- GaO (001) in P4_12_12, no. 92, 11.2 Å thick layer: r2SCAN+SOC surface energy 1.76 J/m²
- PdAuIn (11-20) in R-3m, no. 166, 4.4 Å thick layer: PBEsol surface energy 0.89 J/m²
- Hf2GaN (10-10) in P6_3/mmc, no. 194, 11.0 Å thick layer: HSE06 (remark: doubtful: it includes the strain energy of another functional's geometry) surface energy 2.48 J/m²
- NbRuNiAl (110) in F-43m, no. 216, 10.7 Å thick layer: BLYP (remark: doubtful: it includes the strain energy of another functional's geometry) surface energy 1.40 J/m²